Calculated properties

Calculations on a substitutional Nb impurity at the La site in rhombohedral LaAlO3 (space group R-3c, no. 167) with G₀W₀@r2SCAN + r2SCAN relaxation energies (remark: less sure for a partly filled d or f shell; r2SCAN misplaces the host's 4f levels; the host's gap may be too narrow; not converged with the cell's size; not checked against measurements) yield a transition level ε(2+/1+) measured from the VBM of 2.80 eV. Calculations on Ga on Si's site near the interface of SiO2 on the polar faces of Al0.25Ga0.75N (2.0 Å into the amorphous SiO2 from interface 2, the N face, (000-1), of Al0.25Ga0.75N against SiO2, at a site bonded to 1 N + 3 O) with r²SCAN (remark: one site in one model; not converged with the cell's size; a broken-symmetry spin state; the same calculation in HSE06 missed its lab check) yield an effective correlation energy U (negative for negative-U behavior), charge state 0 of 0.91 eV. Calculations on the reaction Si-O + H2 → Si-H + H-O of one molecule with one Si-O bond in MgSiO3 (amorphous) (single site picked for low TS energy, d(Si–O) = 1.56 Å, attacked Si coordination 4 O, leaving O coordination 1 Si + 1 Mg, ∠Si–O–Mg = 144°) with transition-state theory on r2SCAN+rVV10 (remark: not checked against measurements; a learned potential made the glass; may be several orders of magnitude too high; the search is unsure in glasses with a metal; includes the molecule's move from another atom, where it may react more easily; the attacked bond doesn't fully break; no tunnelling or back reaction) yield a log10(k/s⁻¹) at 25 °C, with the molecule already next to the bond of -17.2. Calculations on O-deficient site (V_O) with 2 F added, close to the a-HfO2/a-SiO2 interface (2.0 angstroms inside the HfO2 (amorphous) from interface 1) with r²SCAN (remark: one site in one model; a metastable level in HSE06; the glass itself may hold the carrier; the same calculation in HSE06 missed its lab check) yield a +1/0 CTL referenced to the VBM of amorphous HfO2 of 0.08 eV. Calculations on W substituting for Ni at the Σ5 (210)[001] symmetric tilt grain boundary in NiAl with the CsCl structure (1 solute atom per 0.73 nm²) with GGA-PBEsol (remark: not checked against measurements) yield a free-surface minus interface segregation energy per solute atom (Rice-Wang, negative = embrittling), with the solute at its as-cleaved surface site of 0.40 eV. With binary-encounter-Bethe (BEB) theory on Hartree-Fock orbitals with an ωB97M-V threshold, we obtain for gaseous GeH3(SiH3) (name: (silyl)germane) (remark: this method missed its lab check) a σ_max (total electron-impact ionization) of 9.10 Å². With HSE06 on r2SCAN geometries, we obtain for an H atom (of a hydroxyl; nearest O at 0.997 and 1.61 Å; its O has Ga at 2.02 Å (which has 3 O), Zn at 2.03 Å (5 O), Ga at 2.12 Å (5 O)) at interstitial H (charge -1; as a hydroxyl; nearest metals Ga at 2.5 Å, Zn at 2.5 Å, Zn at 2.6 Å, Ga at 2.7 Å and In at 2.9 Å) in amorphous mixed oxide of indium, gallium and zinc in the atomic proportions 1:3:2 (remark: such values missed their lab check, which had only other elements; a learned potential made the glass; metals trap two of the electrons, and in HSE06 such forms are almost never as stable as charge +1; includes a lasting rearrangement of the glass) a ²H quadrupolar coupling constant (C_Q) of 0.196 MHz and an EFG asymmetry parameter η of 0.02. Calculations on the gas-phase oxidative addition Ir(hfac)(CO) + CH3CH2I → Ir(C2H5)(hfac)I(CO) (hfac: hexafluoroacetylacetonate) with ωB97X-D3(BJ) yield a molar reaction entropy ΔrS at T = 298 K and p = 1 bar of -187.3 J/(mol K) and a vibrational zero-point term in ΔrH of 4.6 kJ/mol. Calculations on an O atom (bonded to 2 Ga and 2 Zn; 2.77 Å from the defect) at an O vacancy holding one H (charge -1; as H on metal; the missing O was bonded to 1 In and 2 Ga; nearest metals Ga at 1.7 Å, Ga at 1.8 Å, In at 2.4 Å, Zn at 2.8 Å and Zn at 3.2 Å) in amorphous InGaZnO4 with r²SCAN (remark: such values missed their lab check; a learned potential made the glass; metals trap two of the electrons, and in HSE06 such forms are almost never as stable as charge +1) yield a ¹⁷O quadrupolar coupling constant C_Q of -4.12 MHz and an EFG asymmetry parameter η of 0.69. Calculations on gaseous ZnMe(SiMe3) (name: methyl(trimethylsilyl)zinc) with CCSD(T)//ωB97X-D3(BJ) (remark: not checked against measurements; the ion is at best metastable) yield an electron affinity (adiabatic) of -0.25 eV and a vertical detachment energy of the anion of 0.28 eV. Calculations on the Ia-3 phase of In2O3 with silicon incorporated at 1.56% of its indium sites (4.8×10²⁰ dopants per cm³) (ordered neutral dopants, site CN = 6 (O neighbors), undoped-host lattice (r2SCAN), site sym. -3, w/o SOC) with TASK on r2SCAN geometries (remark: not checked against measurements; another form is close in energy, and other methods may prefer it) yield a ΔEV on doping (host-core aligned) of 0.009 eV, a spectral weight retained by the valence band edge of 92 %, a VBM weight on Si of 0.0 %, a conduction-band shift ΔEc relative to the undoped crystal, aligned at the host cores of -0.055 eV, a CBM spectral weight of 99 % and a Si share of the CB edge of 0.5 %. With ωB97M-V//r2SCAN+rVV10, we obtain for the etch step *PH2 + *PH → *P + PH3(g) (PH3 forming from PH2 and a neighbouring PH; once the site has reacted with 3 HCl) on clean InP(110) (A = 1.47 nm² per surface cell) (remark: not checked against measurements; a higher saddle may lie on the way; the initial surface may have a lower form; the reference surface relaxed to a lower form; the saddle covers only a later part of the step; the saddle covers only part of the step) an energy barrier of the back reaction from the adsorbed products of 0.52 eV. Calculations on the Cu-Cl complex formed by replacing two Mo atoms with one Cu and one Cl in Mo (space group Im-3m, no. 229) (108-atom host supercell) with PBEsol on rescaled r2SCAN geometries (remark: the same calculation in r2SCAN missed its lab check on indium's pairs in Cu and Ag) yield a binding energy (most stable structure identified, positive for attraction and negative for repulsion) of 0.394 eV. Calculations on Mg on Zn's site next to Sn on Zn's site in wurtzite ZnO (space group P63mc) (charge +1, spin 1/2, about Cs symmetry, nucleus: Mg with 4 O at 1.94 to 2.02 Å, part of the defect, 3.3 Å from the atom with the most spin) with DD-PBE0 on HSE06 geometries (remark: probably depends on the cell's size) yield an e²qQ/h for ²⁵Mg of 7.80 MHz and a Voronoi spin population of the atom of 0.006 electrons. With LAK on r2SCAN geometries, we obtain for an O atom (bonded to 1 In and 3 Zn; 3.19 Å from the defect) at an O vacancy holding two H (charge +2; as one H on metal and a hydroxyl; the missing O was bonded to 2 Ga and 1 Zn; nearest metals Ga at 1.8 Å, Ga at 1.9 Å, Zn at 2.6 Å, Zn at 3.2 Å and Ga at 3.4 Å) in amorphous mixed oxide of indium, gallium and zinc in the atomic proportions 1:3:6 (remark: such values missed their lab check; a learned potential made the glass) a ¹⁷O quadrupolar coupling constant C_Q of -2.33 MHz. Calculations on defect complex of an oxygen vacancy and an added hydrogen atom near the a-La2O3/a-SiO2 heterointerface (0.5 angstroms inside the La2O3 (amorphous) from interface 1) with r²SCAN (remark: one site in one model; the defect moves or rebonds away from this site; a lower state of another sort isn't counted; a lower structure may be missing; the passivant doesn't stay bonded at the defect; includes a wider rearrangement of the stack; an unsure charge correction; not checked against measurements) yield a detachment energy of hydrogen as a free atom, with the charge state staying at +2 of 3.97 eV. Calculations on aqueous [GeOF2]²⁻ (trigonal pyramidal, singlet) with ωB97M-V/SMD//B3LYP-D4 with no outer waters yield an IAO partial charge of Ge of 0.70 e, a mean IAO ligand charge ⟨q(F)⟩ of -0.71 e and a partial charge of the oxo oxygen in the intrinsic atomic orbital basis of -1.28 e. With rev-vdW-DF2, we obtain for solid Ga(C13H30N3S)(Me)2 (C13H30N3S has SMILES CC(C)(C)N=S(C)(=NC(C)(C)C)[N-]C(C)(C)C) (ordered P21/c representation of a disordered molecular crystal, 8-formula-unit primitive cell, hypothetically packed as in the analogous Al compound) a ρ of 1.206 g cm⁻³ and a lattice parameter along the unique axis of 16.297 Å. Calculations on the band of the Ti-O stretch of O bonded to two Al and Ti (mixed with the Al-O stretch of O bonded to two Al and Ti; one mode per cell) at the reacting site after the step O-SiMe3* + TiCl4 → O-TiCl3* + SiMe3Cl (earlier: SiMe3(NMe2) binds at O-H and loses NMe2 as HNMe2) on hydroxylated α-Al2O3(0001), with 15.3 bridging OH per nm² (1.4 nm² cell) with r2SCAN+rVV10 (remark: the product may have lower forms) yield an average length of the stretching bonds of 1.819 Å, an interatomic force constant along the bond axis, from the Cartesian Hessian of 15.4 eV/Å² and a weight of the assigned motion in the band of 55 %. With PBEsol on HSE06 geometries, we obtain for a S–vacancy defect pair (S_{O}–V_{O}) in β-Ga2O3 (charge +1, spin 1/2, on the O site with 3 Ga at a mean 1.91 Å and the O site with 3 Ga at a mean 1.91 Å, about C1 symmetry, nucleus: S with 3 Ga at 2.19 to 2.37 Å, part of the defect, 2.78 Å from the atom with the most spin) (remark: this charge is never the stable one) a CQ(³³S) of 6.54 MHz and a Voronoi spin population of the atom of 0.077 electrons. Calculations on a surface O atom (bonded to 2 Hf, and to Hf of the adsorbate; level with the adsorbate-free surface's top heavy atom) beside reacted HfCp(NMe2)3 (turned into C11H24HfN3 (with H from the slab, on Hf and O)) on hydroxylated m-HfO2(001) at a bridging OH coverage of 7.6 nm⁻² (surface coverage 0.95 nm⁻²) with HSE06 ΔSCF on r2SCAN+rVV10 geometries (remark: its lab check passed, but had no case like this; other products may be lower) yield an O 1s core ionization energy (relative to the vacuum level of the surface with no adsorbate, calibrated using one experimental peak) of 535.22 eV and an O 1s binding energy shift relative to the substrate peak of -0.09 eV. With DD-PBE0 on HSE06 geometries, we obtain for Au on Si's site next to In on Si's site in diamond cubic Si (space group Fd-3m) (charge +1, spin 1/2, about Cs symmetry, nucleus: In with 3 Si at 2.54 to 2.55 Å and 1 Au at 2.73 Å, part of the defect, 4.03 Å from the atom with the most spin) (remark: the isotropic part lacks core polarization) an isotropic part of the ¹¹⁵In hyperfine interaction of -57.3 MHz and a b(¹¹⁵In) (A∥ = a + 2b) of 12.9 MHz. With rev-vdW-DF2, we obtain for the reaction ZrCpCl3* + Al(CH3)2* → ZrCpCl2* + Al(CH3)2Cl* on Al-terminated D023-ZrAl3(110) (remark: this method puts whole depositions too far uphill) a reaction energy with each species adsorbed separately of -0.53 eV. Calculations on Y(OH)2(H2O)–OY(OH)2(H2O) + H2O (aqueous Y–O cleavage, Y2O3 cluster model) (pure-water hydrolysis, 3 explicit water molecules added) with r2SCAN-D4/SMD//B3LYP-D4 (remark: this method missed its lab check; the metal has fewer neighbors than in many solids, so may react far more easily than its film; the metal may hold too few waters; ωB97M-V's barriers on metals are below measured ones; forms with a further bridge, which can be much lower, were left out) yield a ΔG‡(25 °C, largest rise from reactants or any earlier minimum) of 30.2 kJ/mol and a log10 of the per-bond transition state theory rate in s⁻¹ at 25 °C in pure H2O of 7.5. Calculations on one tin atom adsorbed on the bare (001) face of β-phase Mo2N with r2SCAN+rVV10 (remark: this method missed its lab check on metal adatoms; the slab's magnetism may be an artefact) yield an adsorption energy referenced to the isolated gas-phase atom (negative if bound) of -4.502 eV. Calculations on substitutional Fe on the Ta site at the maximum of the generalized stacking fault energy (GSFE) curve for 1/2[1-11] slip on the (110) plane in Ta (space group Im-3m, no. 229) with r²SCAN yield a Bader charge on Fe at the site closest to the fault plane of -0.70 e, a d_min(Fe–X) at the site nearest the fault plane, X = any neighboring atom of 2.667 Å, a Q_Bader(Fe), far from the fault of -0.72 e, a dNN(Fe) far from the fault of 2.779 Å and a relaxation volume at a bulk-like site far from the fault plane of -6.9 Å³. With r²SCAN, we obtain for crystalline InGaZnO4 (R3m) containing 7.7×10²⁰ cm⁻³ of substitutional W on 6.25% of the Ga positions (fixed cell of the undoped crystal (r2SCAN), separate Ga and Zn layers, periodic neutral dopants, 3m site) (remark: not checked against measurements; another form is close in energy, and other methods may prefer it) an avg. NN bond length at the W atom of 1.984 Å, a shortest W nearest-neighbor distance of 1.927 Å, a longest W nearest-neighbor bond length of 2.084 Å, a displacement of the W atom from its ideal lattice site of 0.00 Å, a total magnetization per dopant atom of 2.02 Bohr magnetons and an average nearest-neighbor distance of the replaced atom in the undoped crystal of 1.932 Å. With optB88-vdW on rev-vdW-DF2 geometries, we obtain for an ordered monolayer of the carboxylic acid C13H26O2 (R-COOH → RCOO* + ½ H2, R = dodecyl) on bare Ru(10-10) (3.49 molecules per nm², 2 per cell) (remark: this kind of calculation missed its lab check; such changes were mostly too negative; noisy by about 0.05 eV) a change in work function after coating (Δφ) of -1.19 eV. Calculations on a N-vacancy complex (N_{Ge}–V_{Ge}) in alpha-Ge (at the measured lattice, charge -2, spin 1/2, about Cs symmetry, nucleus: Ge with 4 Ge at 2.45 to 2.49 Å, 4.33 Å from the atom with the most spin, mean of 2 alike) with HSE (remark: probably depends on the cell's size; sensitive to the k-mesh; the isotropic part lacks core polarization) yield a ⁷³Ge hyperfine principal value A1 (ordered by increasing magnitude) of -8.20 MHz, a germanium-73 hyperfine tensor eigenvalue with the middle absolute value of -8.54 MHz and a ⁷³Ge principal hyperfine coupling constant (largest in magnitude) of -14.7 MHz. Calculations on an extra Ge atom in hydrogenated amorphous silicon, with 10% H (charge 0, mean over cells) with PBEsol on r2SCAN geometries (remark: not checked against measurements; a learned potential made the glass; a saddle is unconfirmed; may be too low, as a lower state was found) yield a migration energy barrier to a distance of 10 Å, referenced to the lowest site of 2.16 eV. Calculations on interstitial oxygen in amorphous indium zinc oxide (In:Zn = 5:1) (at a site where it rests at charge 0 as a peroxide ion, with O bonded to In at 2.31 Å, In at 2.36 Å, In at 2.42 Å, and O bonded to Zn at 2.06 Å, In at 2.20 Å, In at 2.39 Å, Fermi level at the conduction band minimum, against ½O2) with HSE (remark: a learned potential made the glass; not checked against measurements, and a related check on crystals missed; one site in one model) yield a defect formation energy, q = -2 of -0.14 eV. With rev-vdW-DF2, we obtain for the elementary step SiH3N(CH3)2* → N(CH3)2* + SiH3* over the Si termination of NiSi2(111) in the presence of preadsorbed chlorine (8.7 atoms/nm²) (lateral cell area: 1.15 nm²) (remark: this method missed its lab check on clean surfaces' barriers; the surface itself rearranges) a forward activation barrier from the adsorbed reactant of 3.05 eV and a transition-state level on the energy profile, with the gas-phase reactant as zero of 2.66 eV.